Calculated properties

- NbP(110) surface (#109), thickness t = 10.6 Å: GGA-PBEsol mean distance to the nearest neighbour 2.467 Å, distance between the film's outermost nuclei 9.464 Å, shortest distance between two atoms 2.373 Å
- Ti$_2$Mo$_2$CN$_3$ (#44): MACE-MPA-0 (machine-learned potential) bulk modulus 305 GPa